First-principles data

We ran TASK on r²SCAN geometries on B-site-doped BP (F-43m) with 6.7×10²⁰ C atoms per cm³ (1.56% of that sublattice) (periodic array of neutral dopants, at the undoped r2SCAN lattice, no spin-orbit coupling) (remark: not checked against measurements) and found that its Fermi level above the conduction band edge (undoped host with as many electrons in rigid bands) is 0.199 eV and its density of states at the Fermi level (undoped host with as many electrons in rigid bands) is 4.9e+21 per eV per cm³.

We ran DFT (r2SCAN) on F-doped anatase TiO2 (I41/amd) with 3.12% of the O sites substituted (1.8×10²¹ cm⁻³) (periodic array of neutral dopants, at the undoped r2SCAN lattice, no spin-orbit coupling) (remark: not checked against measurements) and found that its Fermi level above the conduction band edge (undoped host with as many electrons in jellium) is 0.450 eV.

We ran TASK on r²SCAN geometries on Sb-site-doped InSb (F-43m) with 2.3×10²⁰ S atoms per cm³ (1.56% of that sublattice) (periodic array of neutral dopants, at the undoped r2SCAN+rVV10 lattice, no spin-orbit coupling) (remark: not checked against measurements; the sampled k-points may miss some valleys) and found that its Fermi level above the conduction band edge (undoped host with as many electrons in jellium) is 0.898 eV.

We ran DFT (r2SCAN) on BP (F-43m) with Sn on 6.25% of the B sites (2.7×10²¹ cm⁻³) (periodic array of neutral dopants, at the undoped r2SCAN lattice, no spin-orbit coupling) (remark: not checked against measurements) and found that its Fermi level above the conduction band edge (undoped host with as many electrons in jellium) is 0.469 eV.

When As-site-doped AlAs (F-43m) with 6.8×10²⁰ Se atoms per cm³ (3.12% of that sublattice) (periodic array of neutral dopants, at the undoped r2SCAN lattice, no spin-orbit coupling) is calculated with LAK on r²SCAN geometries (remark: not checked against measurements), the Fermi level above the conduction band edge is 0.288 eV.

We ran TASK on r²SCAN geometries on rutile GeO2 (P42/mnm) with F on 1.04% of the O sites (7.5×10²⁰ cm⁻³) (periodic array of neutral dopants, at the undoped r2SCAN lattice, no spin-orbit coupling) (remark: not checked against measurements) and found that its Fermi level above the conduction band edge (undoped host with as many electrons in rigid bands) is 0.834 eV and its density of states at the Fermi level (undoped host with as many electrons in rigid bands) is 1.6e+21 per eV per cm³.

When anatase TiO2 (I41/amd) with F on 0.781% of the O sites (4.6×10²⁰ cm⁻³) (periodic array of neutral dopants, at the undoped r2SCAN lattice, no spin-orbit coupling) is calculated with TASK on r²SCAN geometries (remark: not checked against measurements), the Fermi level above the conduction band edge (undoped host with as many electrons in rigid bands) is 0.202 eV and the density of states at the Fermi level (undoped host with as many electrons in rigid bands) is 3.8e+21 per eV per cm³.

We ran LAK on r²SCAN geometries on wurtzite CdSe (P63mc) with Br on 6.25% of the Se sites (1.1×10²¹ cm⁻³) (periodic array of neutral dopants, at the undoped r2SCAN+rVV10 lattice, no spin-orbit coupling) (remark: not checked against measurements) and found that its Fermi level above the conduction band edge (undoped host with as many electrons in jellium) is 1.422 eV.

When InN (P63mc) with Sn on 1.39% of the In sites (4.5×10²⁰ cm⁻³) (periodic array of neutral dopants, at the undoped r2SCAN lattice, no spin-orbit coupling) is calculated with LAK on r²SCAN geometries (remark: not checked against measurements), the Fermi level above the conduction band edge is 1.179 eV.

We ran DFT (r2SCAN) on Zn2SnO4 (P4122) doped to 1.5×10²¹ cm⁻³ with F on the O sublattice (3.12% of sites) (periodic array of neutral dopants, site beside 3 Zn and 1 Sn, at the undoped r2SCAN lattice, site symmetry 1, no spin-orbit coupling) (remark: not checked against measurements; another form is close in energy, and other methods may prefer it) and found that its Fermi level above the conduction band edge (undoped host with as many electrons in jellium) is 1.388 eV.

When rutile GeO2 (P42/mnm) with F/(F+O) = 2.08% (1.5×10²¹ cm⁻³) (periodic array of neutral dopants, at the undoped r2SCAN lattice, no spin-orbit coupling) is calculated with TASK on r²SCAN geometries (remark: not checked against measurements), the Fermi level above the conduction band edge (undoped host with as many electrons in rigid bands) is 1.215 eV and the density of states at the Fermi level (undoped host with as many electrons in rigid bands) is 2.4e+21 per eV per cm³.

When zirconium-doped α-Ga2O3, R-3c, with Zr substituting for 1.56% of the Ga atoms (6.5×10²⁰ /cm³) (periodic array of neutral dopants, at the undoped r2SCAN lattice, no spin-orbit coupling) is calculated with TASK on r²SCAN geometries (remark: not checked against measurements), the Fermi level above the conduction band edge (undoped host with as many electrons in rigid bands) is 0.822 eV and the density of states at the Fermi level (undoped host with as many electrons in rigid bands) is 1.4e+21 per eV per cm³.

We ran TASK on r²SCAN geometries on the P63mc phase of AlN incorporating 1.3×10²¹ O atoms per cm³ in place of 2.78% of its N atoms (periodic array of neutral dopants, at the undoped r2SCAN lattice, no spin-orbit coupling) (remark: not checked against measurements; the sampled k-points may miss some valleys) and found that its Fermi level above the conduction band edge (undoped host with as many electrons in jellium) is 0.826 eV.

When Zn2SnO4 (P4122) with Ce on 6.25% of the Zn sites (1.5×10²¹ cm⁻³) (periodic array of neutral dopants, site beside 4 O, at the undoped r2SCAN lattice, site symmetry 2, no spin-orbit coupling) is calculated with LAK on r²SCAN geometries (remark: not checked against measurements), the Fermi level above the conduction band edge is 1.287 eV.

We ran LAK on r²SCAN geometries on InN:O (P6₃mc) with [O] = 8.9×10²⁰ cm⁻³ (2.78% of N sites) (periodic array of neutral dopants, at the undoped r2SCAN lattice, no spin-orbit coupling) (remark: not checked against measurements) and found that its Fermi level above the conduction band edge is 1.510 eV.